DFT results

When F on O's site next to interstitial F in monoclinic ZrO2 [P21/c] (charge +1, spin 1/2, on the O site with 3 Zr at a mean 2.09 Å, about C1 symmetry, nucleus: O with 1 F at 2.09 Å and 3 Zr at 2.16 to 2.29 Å, with the most spin) is calculated with hybrid DFT (HSE06), the ¹⁷O isotropic hyperfine coupling constant is -49.6 MHz, the anisotropic ¹⁷O hyperfine coupling constant b (A∥ = a + 2b) is -122 MHz, the ¹⁷O nuclear quadrupole coupling e²Qq/h is -12.6 MHz, the asymmetry parameter of the electric-field-gradient (EFG) tensor is 0.14, the Voronoi spin population of the atom is 0.785 electrons and the local s-channel spin population (PAW-sphere projection) is 0.012 electrons. We ran rev-vdW-DF2 on the band of the antisymmetric deformation of CH3 bonded to N (4 modes per cell) at the reacting site after the step SiMe3(NMe2) → SiMe3* + NMe2* on adsorbate-free Au(111) (cell area 1.2 nm²) (remark: not checked against measurements; the real surface's full reconstruction is left out; the product may have lower forms) and found that its surface-normal component of the infrared intensity per cell is 2.4 km/mol. We ran RPBE//rev-vdW-DF2 on the cleavage of CH₃CH₂I* into CH₃CHI* and H* on the (0001) face of ruthenium predosed with 3.1 Me-amd per square nanometre (1.59 nm² cell, Me-amd: N,N'-dimethylacetamidinate) (remark: the barrier may be too high, as the path starts above the reactants' lowest state; further bonds break past the saddle; the reactant is unbound in this method, so this means little) and found that its forward activation barrier from the adsorbed reactant is 2.11 eV. We ran DD-PBE0 on HSE06 geometries on Mg on Hf's site next to N on O's site in monoclinic HfO2 [P21/c] (charge 0, spin 1/2, on the O site with 3 Hf at a mean 2.08 Å, about C1 symmetry, nucleus: O with 3 Hf at 2.14 to 2.18 Å and 1 Mg at 2.29 Å, 2.67 Å from the atom with the most spin) (remark: the sign means little, as η is near 1) and found that its ¹⁷O nuclear quadrupole coupling e²Qq/h is -0.94 MHz. We ran ωB97M-V/SMD//B3LYP-D4 on the aqueous cleavage of the Si-O bond of Si-OH at a corner of the cage Si4O6, whose other corners bear H (a cluster model of SiO2) by acid hydrolysis with H3O⁺ (3 further explicit waters, etchant at 1 mol/L, associative path) (remark: this method missed its lab check; probably too high, as the hydronium must stay beside the bond) and found that its G(INT3, adduct) − G(separated reactants) at 25 °C is 63.0 kJ/mol, its relative Gibbs energy of TS4 (Si-O bond breaking, 25 °C, separated reactants set to zero) is 67.5 kJ/mol and its Gibbs free energy change from the separated reactants to the product complex at 25 °C is 35.4 kJ/mol. We ran r2SCAN+rVV10 on the band of the O-H stretch of hydrogen-bonded OH bonded to Hf and Si (one mode per cell) at the reacting site before the step O-HfCl3* + HCOOH → O-HfCl2(O2CH)* + HCl (earlier: HfCl4 binds at O-H and loses Cl as HCl) on α-cristobalite SiO₂(101) with a single-silanol density of 4.9 nm⁻² (cell area 1.6 nm²) (remark: such values missed their lab check in r2SCAN+rVV10) and found that its wave number (harmonic) is 3537 cm⁻¹ and its harmonic band position after H → D exchange is 2576 cm⁻¹. We ran transition-state theory on HSE06-D3(BJ)//r2SCAN+rVV10 on the etch step (*Ge)SiI3 → *GeI + SiI2(g) (SiI2 leaving) on Ge(111) surface with each topmost Ge atom bonded to one H atom (1.25 nm² surface cell) (remark: r2SCAN+rVV10 missed its lab check on barriers; the products lie above the transition state) and found that its barrier-crossing rate constant at 25 °C, expressed as log10(k/s⁻¹) is -11.9, its barrier-crossing rate constant at 250 °C, expressed as log10(k/s⁻¹) is -1.2 and its barrier-crossing rate constant at 600 °C, expressed as log10(k/s⁻¹) is 4.5. We ran r2SCAN+rVV10 on a surface Zn atom (bonded to 3 O, and to Cl of the adsorbate; 1.3 Å below the adsorbate-free surface's top heavy atom; one of 2 alike) beside reacted AlCl3 (split into AlCl2 (on O and Zn) and Cl (on Zn)) on (0001) face of wurtzite-structure ZnO after hydroxylation, carrying 5.6 OH bridges per nm² (areal coverage of 0.92 per square nanometer) (remark: the slab has an unscreened polarization field; other products may be lower) and found that its length of the shortest zinc–oxygen bond is 1.94 Å, its d_max(Zn–O) is 1.97 Å and its zinc–chlorine bond distance to the adsorbate is 2.37 Å. When the removal of one surface atom as CCl2(g) on diamond(111), with one H on each top C atom, after replacing 13.7 H per nm² by Cl (0.88 nm² surface cell) is calculated with r2SCAN+rVV10 (remark: not checked against measurements; an upper bound; its electronic state is in doubt; this coverage is unstable against its neighbours, or a lower structure was missed), the energy cost of removal at the easiest site found, with any ligands abstracted from the surface is 3.90 eV. We ran harmonic transition-state theory on r2SCAN+rVV10//rev-vdW-DF2 on the reaction of adsorbed ZnI with adsorbed H to form adsorbed Zn and adsorbed HI on Cu(111) (remark: the same calculation in rev-vdW-DF2 missed its lab check on barriers; an adsorbate has partly split; only an estimate, as no saddle converged) and found that its 200 °C forward rate constant per site at unit coverages, log10(k/s⁻¹) is -5.5, its 300 °C forward rate constant per site at unit coverages, log10(k/s⁻¹) is -2.0 and its 400 °C forward rate constant per site at unit coverages, log10(k/s⁻¹) is 0.4. We ran r2SCAN+rVV10 on (001)-oriented polar orthorhombic Hf₀.₅Zr₀.₅O₂ (space group Pca2_1) between short-circuited tantalum-terminated TaN(111) electrodes (8 cation planes thick, ordered alloy, rock-salt TaN strained to fit the film, abrupt single-domain model, polarization counted from cubic fluorite, with 1/2 O added for each outermost cation at its top interface, polarized away from the top interface, at the interface that the polarization points toward) (remark: not checked against measurements; an electrode reconstructed) and found that its density of atomic contacts across the interface between film-side O and electrode-side Ta is 10.1 per nm², its shortest contact distance between film O and electrode Ta atoms is 2.00 Å, its mean interfacial bond length between film O and electrode Ta is 2.14 Å, its density of atomic contacts across the interface between film-side Zr and electrode-side Ta is 15.1 per nm², its shortest contact distance between film Zr and electrode Ta atoms is 2.89 Å and its mean interfacial bond length between film Zr and electrode Ta is 3.31 Å. When the reaction Al* + F* + iPrOH(g) → Al(OiPr)* + HF(g) at the added Al atom (originally bonded to 5 F) on α-AlF3(01-12) with one added AlF3 unit (1.92 nm² cell) is calculated with r2SCAN+rVV10 (remark: not checked against measurements), the reaction energy of ligand uptake is -0.15 eV. When an N vacancy near the SiO₂/polar-GaN interfaces (d = 3.2 Å from interface 2 into GaN, (0001̄) N-face of GaN abutting SiO₂, NN: 4 Ga) is calculated with hybrid DFT (HSE06) (remark: one site in one model; this method missed its lab check), the effective correlation energy U (negative for negative-U behavior), charge state 0 is -0.12 eV. When vacancy-compensated In-doped Pca2₁ HfO₂, In on 6.25% of cation sites and vacancies on 1.56% of O sites (biaxially strained (-2%) (111) film, single Hf₃₀In₂O₆₃ SQS, coherent polarization reversal, O-crossing path through Pbcm (cation planes traversed)) is calculated with r2SCAN+rVV10 (remark: not checked against measurements), the polarization switching barrier is 161.4 meV per formula unit, the E_reversed − E_initial (dopants fixed in place) is 9.5 meV per formula unit, the P_s = ΔP/2 along the c axis is 67.0 μC cm⁻² and the out-of-plane spontaneous polarisation is 40.0 μC cm⁻². We ran rev-vdW-DF2 on dissociation of adsorbed SiH₂OC(CF₃)(CHC(CF₃)(O)) into adsorbed SiHOC(CF₃)(CHC(CF₃)(O)) and an adsorbed H atom on the (100) surface of Ir (remark: not checked against measurements) and found that its ΔE_rxn (species adsorbed separately) is -1.22 eV. When vacancy-compensated Ga-doped Pca2₁ Hf₀.₂₅Zr₀.₇₅O₂, Ga on 12.5% of cation sites and vacancies on 3.12% of O sites (fully relaxed, single Zr₂₁Hf₇Ga₄O₆₂ SQS) is calculated with r2SCAN+rVV10 (remark: the polar phase is strongly distorted), the calculated density is 6.870 g cm⁻³ and the effective polar vibrational mode frequency is 270 cm⁻¹.